DFT results

tetragonal Ir₂BaBP [I4mm, tetragonal]; vdW-DF; density of electronic states g(E) within roughly 0.2 eV on either side of the Fermi level 0.274 states/eV per atom